r²SCAN gives CdHgZn4Te6 (P3m1) a hole mass (harmonic mean over directions) of 0.264 m_e.